r²SCAN run on monoclinic Sr3UO6 (tristrontium uranate) [P21/c], temperature: 300 finished: share of the heat-carrying phonons' scattering that is by four-phonon collisions at 300 K by the Boltzmann equation in r2SCAN = 26 %, free path beyond which half of the heat is carried at 300 K by the Boltzmann equation in r2SCAN = 8.9 nm
r²SCAN run on monoclinic CuGa2Ge2P5 [C2] finished: density = 4.27 g/cm³, cohesive energy = 3.72 eV/atom